Calculated properties

Crystal  Symmetry  System  Method  Lowest antisite-pair formation energy from a machine-learning interatomic potential [eV]  Relative energy of the lowest alternative ordering in a small cell (MLIP) [meV per atom]
Li$_{2}$Mg(CO$_{3}$)$_{2}$  P$\bar{1}$  pair: Li Mg  a learned potential  1.06  75
PtGaAl  F-43m  pair: Al Ga  a learned potential  -0.01  -6
Cu2MgZrO4  P2/m  pair: Mg Zr  a learned potential  0.40  -13